Calculations on the (101) AuGaSe2 surface (P4_2/m, tetragonal) (film 17.6 angstroms in thickness) with hybrid DFT (HSE06) yield a theoretical minimum direct band gap of 3.011 eV.
With AM05, we obtain for a neutral Sb-on-Al antisite (next to 1 As and 3 Sb) in InAl3As2Sb2 (R3m, rhombohedral) (32-atom supercell, elemental reference states) (remark: doubtful: it includes the strain energy of another functional's geometry) an E_f of 1.75 eV.
Calculations on Ag on the In site in InAs (site fraction 1/16) with DFT (PBEsol) (remark: doubtful) yield a ΔE_sub of 1.49 eV.
Calculations on the (11-20) surface of FrZnAs (P-6m2) (10.6 Å film) with DFT (PBEsol) yield a surface formation energy of 0.33 J/m^2.
With hybrid DFT (HSE06), we obtain for PtAgBi6 (R-3, rhombohedral) a theoretical energy gap of 0.00 eV.
Calculations on the (010) surface of LuSeO3Cl (Pnma) (3.4 Å film) with DFT (PBEsol) yield an ionization potential of 7.18 eV.
With DFT (r2SCAN), we obtain for Na on the Ca site in CaIn3 (P6_3/mmc, hexagonal) (site fraction 1/6) an average DOS within approximately ±0.4 eV of the Fermi level of 0.470 states/eV per atom.
With r2SCAN+D3(BJ)-ATM, we obtain for Sb on the Zn site in Cu2ZnSiSe4 (Pmn2_1, orthorhombic) (site fraction 1/4) a net magnetic moment of the simulation cell (spin only) of 1 μB and a highest spin magnetic moment among all atomic sites of 0.334 μB.
With DFT (r2SCAN), we obtain for neutral interstitial H in Zr7C2N5 (P-1, triclinic) (supercell of 28 atoms) a displacement d_max of the most displaced host atom of 0.111 Å.
With DFT (r2SCAN), we obtain for MnFe2Co3 (Cmmm, orthorhombic) a magnetization M of 2.33 Bohr magnetons per atom.
Calculations on Co on the Be site in orthorhombic BeSiN2 (site fraction 1/8) with r2SCAN+rVV10 yield a theoretical widest band gap in the vicinity of the Fermi level of 2.175 eV and a theoretical highest occupied to lowest unoccupied eigenvalue gap of 2.175 eV.
Calculations on Se on the As site (site 4 of 7) in In8PAs7 (Cm, monoclinic) (site fraction 1/21) with PET-OMAD-S+D3(BJ) (machine-learned potential) yield a ΔE_sub of -0.47 eV.
With DFT (r2SCAN), we obtain for ScMnRh2 (P4/mmm, tetragonal) a lattice parameter along the a axis of 4.383 Å and a c-axis length of 3.158 Å.
Calculations on Ti2NbCo3 (Imma, orthorhombic) with DFT (LDA) yield a theoretical energy gap of 0.00 eV.
Calculations on Pt on the Cu site (next to 2 Al, 8 Cu and 2 Ni) in NiCu6Al (P4/mmm, tetragonal) (site fraction 1/24) with SG4 yield an average DOS within approximately ±0.4 eV of the Fermi level of 0.385 states/eV per atom.
Calculations on the (100) TaMo surface (C2/m, monoclinic) (film 11.9 angstroms in thickness) with DFT (LDA) (remark: doubtful) yield an average DOS within approximately ±0.2 eV of the Fermi level of 0.750 states/eV per atom.
Calculations on Au on the W site in WAs2 (C2/m, monoclinic) (site fraction 1/12) with hybrid DFT (HSE06) (remark: doubtful: it includes the strain energy of another functional's geometry) yield a ΔE_sub of 2.22 eV.
Calculations on a neutral Te vacancy (next to 3 Bi) in Ge2Bi2STe4 (R3m) (36-atom cell, from the pure elements) with r2SCAN+rVV10 yield an E_f of 1.54 eV.
Calculations on Y6C2PS3 (C2/m, monoclinic) with DFT (PBEsol) yield an average DOS within approximately ±0.4 eV of the Fermi level of 0.163 states/eV per atom.
Calculations on the (100) Sr2Pt2Al3 surface (C2/m, monoclinic) (film 4.9 angstroms in thickness) with hybrid DFT (HSE06) yield a theoretical energy gap of 0.00 eV.
With DFT (LDA), we obtain for TiN (Pm-3m) a theoretical energy gap of 0.00 eV. In the lab, TiN (phase not stated) shows a band gap of 0 eV (metallic, no gap).
Calculations on Hf2PSeS (P1) with r2SCAN+D3(BJ) yield a crystal density of 7.886 g/cc, a mean NN distance of 2.567 Å, a lattice parameter along the a axis of 6.333 Å, a cell length b of 6.333 Å, a c-axis length of 9.311 Å and an avg. distance from Se to its 3 NNs of 2.654 Å.
With PBEsol+U, we obtain for a (110) slab of LaPt (~13 Å thick, outermost La replaced by Gd) a magnetization M of 1.21 Bohr magnetons per atom.
Calculations on the (100) SrSnS2 surface (P2_1/m, monoclinic) (film 4.2 angstroms in thickness) with hybrid DFT (HSE06) yield a surface formation energy of 0.40 J/m^2.
With hybrid DFT (HSE06), we obtain for the (001) surface of Mg4In4Sn (I4/mmm) (6.6 Å film) (remark: doubtful: it includes the strain energy of another functional's geometry) a surface formation energy of 0.60 J/m^2.
Calculations on BaCaO2 (P4/mmm, tetragonal) with hybrid DFT (HSE06) yield a Θ_D (elastic) of 403.5 K.
Calculations on the neutral Zn self-interstitial in Mg2CdZn5O8 (P3m1, trigonal) (48-atom supercell, elemental reference states) with PBEsol+D3(BJ) (remark: doubtful: it includes the strain energy of another functional's geometry) yield an E_f of 1.08 eV.
With DFT (PBEsol), we obtain for the (010) surface of Ga2Al2AsSb3 (Cm) (6.4 Å film) an ionization potential of 4.81 eV.
Calculations on a 2D sheet of HfTaSe2Te2 (C2/m, monoclinic) (1L) with r2SCAN+D3(BJ) yield a cleaving energy of 0.40 J/m^2.
Calculations on a sheet of Sn4GeS5Se5 with hybrid DFT (HSE06) (remark: doubtful) yield an electron affinity χ of 5.44 eV.
Calculations on the (11-20) In2Al3P5 surface (R3m, rhombohedral) (film 4.0 angstroms in thickness) with DFT (PBEsol) yield an electron affinity χ of 3.78 eV.
Calculations on MnNi5 (Cmmm, orthorhombic) with SevenNet-l3i5 (machine-learned potential) yield a mean atomic volume of 11.0 Å3/atom.